Computed values

Task: estimate the SevenNet-0 (machine-learned potential) result for Fe<sub>2</sub>NbZr<sub>3</sub> [P4/mmm].
Answer: elastic constant C11 184.8 GPa, elastic constant C12 132.9 GPa, elastic constant C13 128.4 GPa, elastic constant C33 159.8 GPa and elastic constant C44 -22.52 GPa

Task: estimate the EAM (force field) result for Pt<sub>6</sub>Pd [R-3m].
Answer: elastic constant C11 235.1 GPa, elastic constant C12 168.0 GPa, elastic constant C13 140.5 GPa, elastic constant C33 261.7 GPa and elastic constant C44 6.38 GPa

Q: What does rev-vdW-DF2 give for H2Pb2O3 [P-3m1]?
A: The elastic constant C11 is 67.21 GPa, the elastic constant C12 is 38.22 GPa, the elastic constant C13 is 17.55 GPa, the elastic constant C33 is 49.24 GPa and the elastic constant C44 is -3.77 GPa.

Task: estimate the r2SCAN+D3(BJ) result for CS<sub>2</sub> [P4<sub>2</sub>/mnm] (pressurized to 4 GPa).
Answer: elastic constant C11 30.06 GPa, elastic constant C12 29.87 GPa, elastic constant C13 21.48 GPa, elastic constant C33 40.32 GPa and elastic constant C44 11.07 GPa

Task: estimate the PBEsol result for ordered Cs<sub>0.5</sub>Na<sub>0.5</sub>Br [P4/nmm] (remark: doubtful: the cell is unstable against strain in DFT).
Answer: elastic constant C11 -12.05 GPa, elastic constant C12 46.89 GPa, elastic constant C13 4.68 GPa, elastic constant C33 23.46 GPa and elastic constant C44 2.77 GPa

Q: What does MACE-MPA-0 (machine-learned potential) give for CuCa<sub>4</sub>O<sub>5</sub> [I4/m]?
A: The elastic constant C11 is 52.04 GPa, the elastic constant C12 is 218.4 GPa, the elastic constant C13 is 73.02 GPa, the elastic constant C33 is 191.1 GPa and the elastic constant C44 is 68.44 GPa.

Task: estimate the PET-MAD-S 1.6 (machine-learned potential) result for Au<sub>2</sub>MgF<sub>8</sub> [I422].
Answer: elastic constant C11 38.76 GPa, elastic constant C12 74.26 GPa, elastic constant C13 39.69 GPa, elastic constant C33 130.6 GPa and elastic constant C44 26.42 GPa

Task: estimate the PET-OMat-S (machine-learned potential) result for Cd<sub>2</sub>Mg<sub>2</sub>Sr [I4/mmm].
Answer: elastic constant C11 32.21 GPa, elastic constant C12 34.44 GPa, elastic constant C13 20.42 GPa, elastic constant C33 64.40 GPa and elastic constant C44 18.91 GPa